AM05 gives the tetragonal TiNi₂Si₃ (101) surface (I4/mmm) (d_slab = 7.3 Å) (remark: doubtful: it includes the strain energy of another functional's geometry) a surface energy γ of 2.14 J m-2.
r2SCAN+D3(BJ) predicts that the monoclinic Ba₃Ga₄Si₂ (110) surface (C2/m) (d_slab = 16.2 Å) (remark: doubtful: it includes the strain energy of another functional's geometry) has a surface energy γ of 0.97 J m-2.
hybrid DFT (HSE06) predicts that the cubic La₂NiGa₆ (311) surface (Fm3̄m) (d_slab = 10.6 Å) (remark: doubtful: it includes the strain energy of another functional's geometry) has a surface energy γ of 1.01 J m-2.
HISS gives a (010) slab of bowieite (Rh₂S₃) (d_slab = 11.9 Å) (remark: doubtful: it includes the strain energy of another functional's geometry) a surface energy γ of 1.43 J m-2.
HSE12s predicts that the (11-20) surface of CaAuAs (P-6m2) (15.2 Å film) (remark: doubtful: it includes the strain energy of another functional's geometry) has a surface energy γ of 0.81 J m-2.
r2SCAN+D3(BJ) gives the (010) surface of R-Nb2O5 (C2/m) (9.6 Å film) (remark: doubtful: it includes the strain energy of another functional's geometry) a surface energy γ of 1.01 J m-2.
optB88-vdW predicts that the tetragonal CaScTaIr₂ (100) surface (I4̄m2) (d_slab = 8.7 Å) (remark: doubtful: it includes the strain energy of another functional's geometry) has a surface energy γ of 1.68 J m-2.
rev-vdW-DF2 predicts that the tetragonal Ba₂Y₂Bi₂S (100) surface (I4/mmm) (d_slab = 5.2 Å) (remark: doubtful: it includes the strain energy of another functional's geometry) has a surface energy γ of 0.65 J m-2.